Computed values

With PET-MAD-S 1.6 (machine-learned potential), we obtain for a (001)-oriented Sc2Pt surface (space group Pnma) (film thickness 8.3 Å) a surface formation energy of 1.4 J/m2.
Calculations on the (11-20) surface of MgZnPI (space group P3m1) (6.4 Å film) with DFT (PBE) (remark: doubtful: it includes the strain energy of another functional's geometry) yield a surface formation energy of 0.3 J/m2.
With DFT (PBE), we obtain for the (10-10) surface of alpha-Ta2C (space group P-3m1) (10.8 Å film) a surface formation energy of 3.6 J/m2.
With DFT (PBE), we obtain for a (001)-oriented HfTiSi surface (space group Cmcm) (film thickness 8.6 Å) (remark: doubtful: it includes the strain energy of another functional's geometry) a surface formation energy of 1.5 J/m2.
Calculations on the (11-20) surface of In5PAs3Sb (space group R3m) (4.3 Å film) with DFT (PBEsol) yield a surface formation energy of 0.4 J/m2.
With PET-MAD-S 1.6 (machine-learned potential), we obtain for a (100)-oriented ordered Ga0.2Al0.8P0.6As0.4 surface (space group Imm2) (film thickness 7.9 Å) a surface formation energy of 0.9 J/m2.
With DFT-LDA, we obtain for a (110)-oriented WGeSi surface (space group I4mm) (film thickness 11.6 Å) a surface formation energy of 2.3 J/m2.
With DFT-LDA, we obtain for the (110) surface of NbRu2Al (space group P4/mmm) (8.8 Å film) (remark: doubtful: it includes the strain energy of another functional's geometry) a surface formation energy of 2.6 J/m2.
With revTPSS, we obtain for a (110)-oriented TiSnS4 surface (space group Imma) (film thickness 10.0 Å) (remark: doubtful: it includes the strain energy of another functional's geometry) a surface formation energy of 0.3 J/m2.
Calculations on a (11-20)-oriented BAlSb2 surface (space group R3m) (film thickness 8.1 Å) with PBE+D4 (remark: doubtful: it includes the strain energy of another functional's geometry) yield a surface formation energy of 0.7 J/m2.
Calculations on a (001)-oriented TiCoSi surface (space group Pnma) (film thickness 13.8 Å) with DFT (PBEsol) (remark: doubtful: it includes the strain energy of another functional's geometry) yield a surface formation energy of 3.0 J/m2.
Calculations on a (110)-oriented LiAgTe surface (space group F-43m) (film thickness 11.5 Å) with DFT (PBEsol) yield a surface formation energy of 0.3 J/m2.
With DFT (PBEsol), we obtain for the (100) surface of WMo (space group Cmmm) (9.4 Å film) a surface formation energy of 3.9 J/m2.
Calculations on a (110)-oriented FeAl surface (space group Pm-3m) (film thickness 10.1 Å) with PET-OMat-S (machine-learned potential) yield a surface formation energy of 1.9 J/m2.
With DFT (PBEsol), we obtain for the (11-20) surface of CoPdNi (space group P3m1) (5.2 Å film) a surface formation energy of 2.2 J/m2.
Calculations on the (0001) surface of covellite CuS (space group P63/mmc) (5.4 Å film) with PBE+D4 (remark: doubtful: it includes the strain energy of another functional's geometry) yield a surface formation energy of 1.0 J/m2.